Calculated properties

Calculations on the thortveitite-type Sc2Ge2O7 (110) surface in C2/m (15.4 Å slab) with HSEsol yield an IP of 8.48 eV.

Calculations on a (001)-oriented film of nickel zinc oxide Ni4ZnO5 (approx. thickness: 7 Å, orientation: {110} (parent cubic basis), substitution: Mn for outermost Ni) with GGA-PBEsol yield a mean distance to the closest neighbouring atom of 2.050 Å, a geometric thickness (center to center of the outermost atoms) of 5.947 Å and a distance from a substituent to the closest unsubstituted atom of the slab of 2.066 Å.

With r²SCAN, we obtain for Ca2LaInSe3S in Pm a K_0 of 47 GPa.

With GGA-PBEsol, we obtain for the (11-20) surface of ZrCuSn in P-6m2 (4.4 Å film) an E_surf of 1.51 J/m².

With LDA, we obtain for Al3Ga3PAs5 in R3 an orientationally averaged effective hole mass (harmonic average) of 0.192 m_e.

With r²SCANh, we obtain for Sr4In8O15N in Pm a calculated maximum bandgap in the neighbourhood of the Fermi energy of 2.162 eV, a calculated ε(lowest unoccupied) − ε(highest occupied) of 2.162 eV and a maximum local spin moment of 0.769 Bohr magnetons.

Calculations on a 2D sheet of tin mercury selenide SnHgSe2 in R3m (3 monolayers) with r²SCAN+D3(BJ) yield an energy of cleavage of 0.40 J/m².

With r²SCAN, we obtain for a silicon dopant on a gallium site (Si_{Ga}) (4-fold site) in Ba-Au-Zn-Ga compound Ba2Au4ZnGa3 in C222 (1-in-9 replacement) an energy of substitution of 0.22 eV.

Calculations on Ga8RhSe7 in P-3m1 (far pair) with rVV10 (remark: doubtful) yield an E_int of the pair (< 0 for attraction) of -0.916 eV.

Calculations on the (110) surface of Zr-Co-Ga compound Zr2CoGa in P21/m (9.1 Å slab) with LDA (remark: doubtful: it includes the strain energy of another functional's geometry) yield an E_surf of 2.28 J/m².

With SevenNet-l3i5 (machine-learned potential), we obtain for ZrV6Fe2 in C2/m an atomic volume of 13.6 Å³ per atom.

With r²SCAN+D3(BJ)-ATM, we obtain for the barium strontium germanide BaSrGe3 in Cmcm a N(E) within ~0.2 eV of E_F of 0.500 states/eV per atom.

With HISS, we obtain for the (001) surface of scandium gallium aluminum oxide ScGa2AlO6 in C2/c (7.7 Å slab) (remark: doubtful: it includes the strain energy of another functional's geometry) an E_surf of 1.57 J/m².

Calculations on the (110) surface of Zr-Rh-Au compound ZrRhAu in I4mm (12.1 Å slab) with WC yield a N(E) within ~0.2 eV of E_F of 0.614 states/eV per atom.

With r²SCAN+D3(BJ), we obtain for Au3Te6BrCl2 in P1 a v_t (polycrystal) of 1.308 km/s and an elastic Debye temperature θ_D of 142.8 K.

With HSE06, we obtain for an indium dopant on a germanium site (In_{Ge}) in SnGeSi6 in Amm2 (1-in-4 replacement) a calculated maximum bandgap in the neighbourhood of the Fermi energy of 0.299 eV and a calculated ε(lowest unoccupied) − ε(highest occupied) of 0.000 eV.